Computed values

When Ag2HgSiTe4 (space group I-42m, no. 121) is calculated with r2SCAN+rVV10, the energy separation between the two highest valence bands is 0.00 eV.